Compound & Space group & Case & Theory & Surface energy σ [J/m²] \\
\hline
HfSiC2(11-20) surface & R3m, No. 160 & film 4.9 angstroms in thickness & DFT (PBEsol) & 1.9 \\